Formula	Space group	Theory	DOS within ~0.2 eV of EF [states/eV per atom]
hexagonal WCu₅	P-62m	HSE06	0.309